{"compound": "LiLuO2", "space_group": "I4_1/amd", "system": "compare: structure", "method": "LDA against the same structure", "ΔE (LDA) relative to the lower-lying structure reported for this attempt [meV atom⁻¹]": 7}
{"compound": "trirutile MgTa2O6", "system": "compare: structure", "method": "LDA against the same structure", "ΔE (LDA) relative to the lower-lying structure reported for this attempt [meV atom⁻¹]": 3}
{"compound": "α-NaOH", "space_group": "Cmcm", "system": "compare: structure", "method": "LDA against the same structure", "ΔE (LDA) relative to the lower-lying structure reported for this attempt [meV atom⁻¹]": 12}
{"compound": "LiTlO2", "space_group": "I4_1/amd", "system": "compare: structure", "method": "LDA against the same structure", "ΔE (LDA) relative to the lower-lying structure reported for this attempt [meV atom⁻¹]": 38}